* α-cristobalite SiO2(101) at a single-silanol coverage of 4.9 groups/nm², etch step (*O)2SiF2 + FNO(g) → (*O)SiF3 + *ONO (FNO breaking the Si-O back bond; once the site has reacted with 1 HF), 1.63 nm² surface cell: transition-state theory on rev-vdW-DF2//r2SCAN+rVV10 (remark: r2SCAN+rVV10 missed its lab check on barriers; a lower path may exist) log10 of the rate of crossing the barrier in s⁻¹ (from the gas at 1 Torr, per free site, 25 °C) -2.9, log10 of the rate of crossing the barrier in s⁻¹ (from the gas at 1 Torr, per free site, 250 °C) -1.2, log10 of the rate of crossing the barrier in s⁻¹ (from the gas at 1 Torr, per free site, 600 °C) 0.0, log10 of the rate constant of crossing the barrier in s⁻¹ (from the adsorbed state, 25 °C) 0.4, log10 of the rate constant of crossing the barrier in s⁻¹ (from the adsorbed state, 250 °C) 5.2, log10 of the rate constant of crossing the barrier in s⁻¹ (from the adsorbed state, 600 °C) 7.7
* silicon (110) passivated with hydrogen except at the sites involved, reaction Si2Cl6(g) → Si2Cl5* + Cl* (dissociative adsorption) at two bonded surface atoms (bare Si and bare Si), 1.25 nm² supercell: transition-state theory on r2SCAN+rVV10 (remark: this method missed its lab check on barriers) log10 of the rate of crossing the barrier in s⁻¹ (from the gas at 1 Torr, per free site, 400 °C) 0.5, log10 of the rate of crossing the barrier in s⁻¹ (from the gas at 1 Torr, per free site, 600 °C) 0.5, log10 of the rate of crossing the barrier in s⁻¹ (from the gas at 1 Torr, per free site, 800 °C) 0.5, log10 of the rate of crossing the barrier in s⁻¹ (from the gas at 1 Torr, per free site, 1000 °C) 0.5, log10 of the rate constant of crossing the barrier in s⁻¹ (from the adsorbed state, 400 °C) 9.7, log10 of the rate constant of crossing the barrier in s⁻¹ (from the adsorbed state, 600 °C) 10.2
* H-covered Si0.5Ge0.5(001)-2×1, strained to the lattice of Si (−2.0%), reaction Ge2H6(g) + H* → GeH3* + GeH4(g) (exchange with a surface group; the molecule's Ge atom gives one of its own H atoms to the leaving group, and takes the surface's) at a surface Si atom, 2.36 nm² cell: transition-state theory on HSE06-D3(BJ)//r2SCAN+rVV10 (remark: not checked against measurements; a lower path may exist; one random arrangement of the alloy) log10 of the rate of crossing the barrier in s⁻¹ (from the gas at 1 Torr, per free site, 400 °C) -7.5, log10 of the rate of crossing the barrier in s⁻¹ (from the gas at 1 Torr, per free site, 600 °C) -5.1, log10 of the rate of crossing the barrier in s⁻¹ (from the gas at 1 Torr, per free site, 800 °C) -3.6, log10 of the rate of crossing the barrier in s⁻¹ (from the gas at 1 Torr, per free site, 1000 °C) -2.5, log10 of the rate constant of crossing the barrier in s⁻¹ (from the adsorbed state, 400 °C) -0.4, log10 of the rate constant of crossing the barrier in s⁻¹ (from the adsorbed state, 600 °C) 2.8